Calculated properties

PBE+D3(BJ) gives Al2GaP2As (space group I-4m2) a ΔE_f of -0.50 eV atom⁻¹.